formula  space group  system  method  remark  energy of formation [eV/atom]
CaIn$_{2}$Te$_{4}$  I422  -  DFT-HSE06  -  -0.77
Rb2PbSb2  Ibam  -  DFT-r2SCAN  -  -0.39
Ag$_{7}$Al  Fmmm  -  AM05  doubtful: it includes the strain energy of another functional's geometry  -0.04
Ti$_{3}$Si$_{4}$C$_{7}$  R3m  -  DFT-r2SCAN  -  -0.27
Pd2Si3Ge  Pn-3m  -  r²SCAN+rVV10  doubtful: it includes the strain energy of another functional's geometry  -0.13
Co$_{2}$AgRu$_{4}$  Imm2  -  DFT-r2SCAN  doubtful: it includes the strain energy of another functional's geometry  0.31
MoIrCo  P2$_{1}$/m  -  DFT-r2SCAN  doubtful: it includes the strain energy of another functional's geometry  -0.07
C$_{20}$H$_{10}$Cl$_{8}$O$_{4}$  P$\bar{1}$  -  DFT (LDA)  doubtful: it includes the strain energy of another functional's geometry  -0.26
Ir$_{3}$Rh$_{3}$Pt$_{2}$Al$_{8}$  C2/m  -  PET-MAD-S 1.6 (machine-learned potential)  doubtful: it relaxed to a cell whose proportions differ from the given one's by over 8%  -1.08
NaCdF$_{3}$  Pm$\bar{3}$m  -  PET-MAD-S 1.6+D3(BJ) (machine-learned potential)  -  -2.51
Cd$_{4}$Te$_{2}$SSe  Cm  -  DFT-r2SCAN  -  -0.64
Hg$_{4}$Zn$_{3}$Te$_{7}$  R3m  R3m order with 14% unlike pairs  N12  doubtful: it includes the strain energy of another functional's geometry  -0.24
Cu$_{4}$ZrSnSe$_{6}$  Cm  -  DFT-PBEsol  -  -0.41
In3CuO  P4/mbm  -  DFT-PBEsol  -  -0.13
V3Mo3RhGa  R3  -  DFT-PBEsol  -  -0.20
CrFe$_{5}$Al$_{4}$  P4/mmm  -  DFT-PBEsol  -  -0.30